Simulation summary

Crystal	Space group	Case	Method	Remark	Result
PdPt3S4	P42/m	temperature: 300	r²SCAN	-	r2SCAN Boltzmann-transport lattice thermal conductivity κ_l along the best-conducting direction at 300 K 28.55 W m-1 K-1; r2SCAN-BTE orientationally averaged lattice thermal conductivity at 300 K in the isotopically pure limit 29.32 W m-1 K-1; four-phonon contribution to the total scattering rate of heat-carrying phonons at 300 K (r2SCAN) 14 %; thermal-conductivity-weighted median phonon mean free path at 300 K from r2SCAN BTE calculations 166.4 nm; κ_ph,a (300 K, r2SCAN BTE) 28.55 W m-1 K-1; lattice thermal conductivity along the b axis at 300 K (BTE, r2SCAN) 28.55 W m-1 K-1
(01-1)-oriented triclinic Ga3OCl5 surface	#2	-	r2SCAN+rVV10	perhaps lowered by a distortion	E_surf 0.17 J m⁻²
cubic SnInTa6	#200	-	Meep, on r2SCAN	-	contrast of the reticle's dense line/space pattern 94.4 %; best focus (BF) difference between two pitches on the photomask 6.4 nm
Mg3Al8Si3P14	P1	-	GGA-PBEsol	-	formation energy -0.50 eV per atom
tetragonal ordered Mg0.2Zn0.8S	#82	-	r²SCAN	-	net magnetization 0.00 Bohr magnetons per atom
tetragonal GaAgTl4Te4	#111	-	HSE	-	computed energy band gap 0.63 eV
Li2La2Pr4Ga	Amm2	-	r²SCAN	-	D_calc 5.30 g cm⁻³; energy relative to competing phases 109 meV per atom; total density of states (TDOS) at E_F 0.91 per eV per atom
rhombohedral Zn3Ge2Te5	#160	-	HSE	-	computed energy band gap 1.22 eV